Computed values

gallium monoarsenide, Be_Ga-O_As, charge 0, atom: Be with 3 As at 2.21 Å, part of the defect by DFT (r2SCAN) → Bader charge of Be (ground state) 1.55 e
bilayer of MoSiGeN4 (N-Si-N-Mo-N-Ge-N from the bottom) on MoSiGeN4 (N-Ge-N-Mo-N-Si-N from the bottom) in AbBcBbA BcCaCcB stacking, sites lettered from the bottom, anions in capitals by r2SCAN+rVV10 (remark: not checked against measurements) → interlayer spacing between the facing atomic planes 2.974 Å, electrostatic potential step (vacuum above minus below) 163.3 mV, interlayer shear mode of rigid layers 18.0 cm-1, interlayer breathing mode of rigid layers 31.7 cm-1, mean electrostatic potential at the upper layer's atoms minus the lower's 159.3 mV, electron transfer from the lower layer to the upper -3.36 ×10¹² cm⁻²
SrTiO3 with an amorphous structure, reaction Ti-O + HF → Ti-F + H-O of one molecule with one Ti-O bond, mean over 3 typical bonds by r2SCAN+rVV10 (remark: this method missed its lab check on reaction energies; a learned potential made the glass; the search is unsure in glasses with a metal; many such bonds gave no path; at some sites the attacked bond doesn't fully break) → reaction energy (from the free gas and the empty glass, negative if favourable) -1.07 eV
Si–O bond cleavage in Si(OSiH3)(OH)2-OSiH3 (a cluster model of SiO2) by H3PO4 together with H3O⁺ in aqueous solution, 3 further explicit waters, etchant at 1 mol/L, its parts already together, associative path by PBE0-D3(BJ)/SMD//B3LYP-D4 (remark: this method missed its lab check) → Gibbs energy barrier at 25 °C (largest rise from the reactants or any minimum reached first) 72.0 kJ/mol, log10 of the Eyring rate per bond in s⁻¹ (25 °C, 1 mol/L of preassociated etchant) 0.2
bare Ti(0001), C atom (in C5H14NSi; bonded to 3 H and Si; one of 3 alike) of reacted SiMe3(NMe2) (split into C5H14NSi (on Ti) and H (on Ti)), coverage 0.84 per nm² by PBEsol ΔSCF on r2SCAN+rVV10 geometries (remark: not checked against measurements; other products may be lower; the hole is probably overscreened in this small cell; a charge-transfer final state, so the main line may lie higher) → core-level C 1s binding-energy shift (relative to C bonded to 3 H and Si in gaseous SiMe3(NMe2), after adding the adsorbate-free surface's work function) -0.01 eV
(0001) surface of β-Si3N4 bearing 6.0 NH2 and 6.0 NH per square nanometer, band of the C-H stretch of CH bonded to two C and Ru (5 modes per cell) at the reacting site after the step N-H* + RuCp2 → N-Ru(C5H5)* + CpH, 1.5 nm² cell by DFT (PBEsol) (remark: such values missed their lab check in r2SCAN+rVV10; the product may have lower forms) → harmonic wavenumber (intensity-weighted mean) 3130 cm-1
hafnium diboride (No. 191), AlB2-type structure, in tension along [2-1-10], other stresses relaxed by DFT (r2SCAN) (remark: past the first instability in r2SCAN) → volume change (at 27.5% tensile strain) 19.9 %, volume change (at 30% tensile strain) 21.8 %, volume change (at 32.5% tensile strain) 23.8 %
initially bare 4H-SiC(11-20) after adsorption of 3.7 HCl per nm², removal of one surface atom as SiCl(g), 1.07 nm² cell by r2SCAN+rVV10 (remark: not checked against measurements; an upper bound) → removal energy (at the easiest site found, with any ligands taken from the surface) 9.26 eV
NH2 adsorbed on amorphous Ta2O5 with 4.7 OH per nm², coverage 0.79 per nm², intact by r2SCAN+rVV10 (remark: not checked against measurements; one small patch, and a learned potential made the glass; the surface is metastable, as it has a lower form; at best metastable, as a reacted form is lower in r2SCAN+rVV10) → adsorption energy (negative if bound) -0.95 eV
t-phase HfO2 (P42/nmc) with 18.8% Tb (cation-site basis) and 4.69% compensating O vacancies (O-site basis), stress-free, one quasi-random Hf26Tb6O61 cell by DFT (PBEsol) (remark: not checked against measurements; the tetragonal cell is distorted, and is tetragonal only on average; nearer to cubic than to tetragonal; 4f levels left out) → theoretical band gap (counting any defect levels) 4.05 eV
reaction Ir(EtCp)(cod)* + O* → Ir(cod)* + cyclo[C(CH2CH3)(O)CHCHCHCH]* on Ir(211), cod: 1,5-cyclooctadiene by rev-vdW-DF2 (remark: this method missed its lab check; an adsorbate's ring lies on the surface, and has nearly left its metal; the saddle is only one stage's, and another may be higher; the barrier may be far too high, as the path may not begin at the reactant's lowest pose; DFT didn't follow the whole path) → activation barrier from the separately adsorbed reactants 1.98 eV
dinickel silicide (No. 62), Rh_Ni, the lowest of the inequivalent sites by RPBE on r2SCAN geometries (remark: not checked against measurements) → solution energy (against bulk Rh and bulk Ni) -0.39 eV
normal near-interface Si-Si bond with O introduced at the site in model 2 of the SiO2/Si(001) stack, 1.9 Å into the Si from interface 1 by hybrid DFT (HSE06) (remark: one site in one model) → net spin moment (charge state 0) 0.00 μB, length of the O atom's shortest bond, to Si (charge state 0) 1.620 Å, intrinsic atomic orbital (IAO) charge of the O atom (charge state 0) -0.91 e
elemental tantalum (No. 229), Mo on Ta's site at the 1/2⟨111⟩ screw dislocation, Burgers vector 1/2⟨111⟩, line along ⟨111⟩, one defect per 8.5 Å of line by DFT (PBEsol) → distance from Mo to its nearest atom (at the core) 2.72 Å, Löwdin charge of Mo (at the core) 0.09 e, distance of its best site from the core's centre 5.8 Å, excess Voronoi volume of its best site in the clean core -0.3 %
(OH + H)/AlN(10-10) at full coverage (one OH atop each surface Al, one H atop each surface N), band of the antisymmetric Al-N stretch of NH bonded to three Al (one mode per cell) at the reacting site before the step O-H* + HfCl4 → O-HfCl3* + HCl, 0.9 nm² cell by rev-vdW-DF2 (remark: not checked against measurements; less sure, as it couples to atoms that were held) → infrared intensity (per cell, field normal to the surface) 1.1 km/mol
parallel-stacked MgBr2 on top of ZrSe2, halfway from AbC AbC to AbC BcA stacking, sites lettered from the bottom, anions in capitals, strained to a common lattice by r2SCAN+rVV10 (remark: not checked against measurements) → energy relative to AbC AbC stacking 16.53 meV per unit cell, interlayer spacing between the facing atomic planes 3.349 Å, electrostatic potential step (vacuum above minus below) 101.9 mV
hydroxylated α-Al2O3(0001) surface with 15.3 bridging OH groups per nm², O atom (bonded to W; accepting an H bond from O) of intact adsorbed WOCl4, coverage 0.73 per nm² by r2SCAN ΔSCF on r2SCAN+rVV10 geometries (remark: its lab check passed, but had no case like this; a bond of the surface opens; less sure, as electrons probably drifted into a level that the hole pulls down) → core-level O 1s binding energy (from the vacuum level of the adsorbate-free surface, calibrated to one measured line) 535.63 eV, core-level O 1s binding-energy shift (relative to the substrate's own line) 1.39 eV, final-state (screening) part of the O 1s shift (relative to the substrate's own line) -1.22 eV
α-cristobalite SiO2(101) with 4.9 single silanols per nm², reaction O-AlMe(OiPr)* + H2O → O-AlMe(OH)* + iPrOH (co-reactant's ligand exchange; following O-H* + AlMe2(OiPr) → O-AlMe(OiPr)* + CH4; the grafted Al is bonded to one O and one OH of the surface), 1.63 nm² cell by HSE06-D3(BJ)//r2SCAN+rVV10 with a ωB97M-V cluster correction (remark: not checked against measurements; includes a rearrangement of the surface) → adsorption energy before reaction (negative if bound) -0.97 eV
titanium monosilicide (No. 62), diffusion of interstitial S, in the fastest direction, along [010] by r2SCAN + harmonic transition-state theory (remark: not checked against measurements; most of the impurity would be trapped at vacancies, so a measured diffusivity would be lower) → log10 of the diffusivity in m²/s (100 °C) -26.2, log10 of the diffusivity in m²/s (400 °C) -17.3, log10 of the diffusivity in m²/s (800 °C) -13.2, activation energy of diffusion (Arrhenius slope at 400 °C) 1.47 eV, log10 of the diffusion prefactor D0 in m²/s (400 °C) -6.3
Ru on the W site at the (114)[1-10] symmetric tilt grain boundary in C11b WSi2, substituting for W 0.6 Å from the boundary plane, one solute atom per 0.82 nm² by DFT (r2SCAN) (remark: not checked against measurements) → segregation energy from a substitutional site in bulk WSi2 (negative if bound) -0.87 eV
neutral aqueous hydrolysis of SiF3–N(CH3)2 (a cluster mimicking SiCN) at the Si–N bond, 3 further explicit waters, in pure water, associative path by ωB97M-V/C-PCM//B3LYP-D4 (remark: this method missed its lab check; the change with temperature is unreliable; ωB97M-V's Si-N barriers are far below those from measured etch rates) → log10 of the Eyring rate per bond in s⁻¹ (80 °C, in pure water) 5.4, log10 of the Eyring rate per bond in s⁻¹ (160 °C, in pure water) 5.2
[ScCl2(OH)(H2O)3] species in an aqueous medium, distorted octahedral, singlet by B3LYP-D4/C-PCM with no outer waters → shortest bond length from Sc to Cl 2.453 Å, longest bond length from Sc to Cl 2.461 Å, bond length from Sc to hydroxide 1.937 Å, shortest bond length from Sc to water 2.235 Å, longest bond length from Sc to water 2.268 Å
F-terminated amorphous HfO2 (6.7 F nm⁻²), surface F atom (bonded to Hf; 1.8 Å below the adsorbate-free surface's top heavy atom) beside intact adsorbed EtSH, coverage 0.84 per nm² by r2SCAN on r2SCAN+rVV10 geometries (remark: one small patch, and a learned potential made the glass; the surface is metastable, as it has a lower form) → Bader charge of F (ground state) -0.75 e, Bader charge of F (with the core hole, counting its charge) 0.01 e
hafnium(IV) silicate (No. 141), P_Si-V_Si, charge 0, spin 1/2, about C1 symmetry, nucleus: Hf with 8 O at 1.96 to 2.41 Å, 3.18 Å from the atom with the most spin by r2SCAN on HSE06 geometries → net spin on the atom (in its Voronoi cell) -0.002 electrons